r2SCAN on r2SCAN+rVV10 geometries run on bare monoclinic HfO2(001), surface O atom (bonded to 2 Hf, and to Si of the adsorbate; 0.1 Å above the adsorbate-free surface's top heavy atom) beside reacted SiMe3Cl (split into C3H9Si (on O) and Cl (on Hf)), coverage 0.95 per nm² (remark: the surface is metastable, as it has a lower form; other products may be lower) finished: ground-state q_Bader(O) = -1.49 e, atoms-in-molecules (AIM) charge on O with the core vacancy present and its charge counted = -0.88 e
ωB97M-V//ωB97X-D3(BJ) run on the gas-phase dissociation Rh(MeCp)(cod)⁺ → Rh(cod) + MeCp⁺, cod: 1,5-cyclooctadiene (remark: not checked against measurements; a ground state's spin is unsure) finished: ΔE of dissociation at 0 K = 5.51 eV